F⁻-induced Si–Ge bond scission in the SiGe model cluster Si(GeH3)2F-GeH3 in water, 3 additional explicit H₂O, etchant at 1 mol L⁻¹, associative reaction path by ωB97M-V/C-PCM//B3LYP-D4 (remark: this method missed its lab check; ωB97M-V's barriers for Ge and SiGe are far above those from measured etch rates) → overall free-energy barrier ΔG‡ (25 °C, largest climb from the reactants or any earlier minimum) 40.8 kJ mol⁻¹, common logarithm of the transition-state theory (TST) rate per bond per second in 1 molar etchant at 25 °C 5.6
conversion of HCl + Si(OH)3(OGe(OH)3) to Si(OH)4 + GeCl(OH)3 in water, pure water as a continuum only, non-dissociated solutes at 1 mol/L by ωB97M-V/C-PCM//B3LYP-D4 (remark: checked against only a few measurements) → G(products) − G(reactants) at 25 °C -22.0 kJ mol⁻¹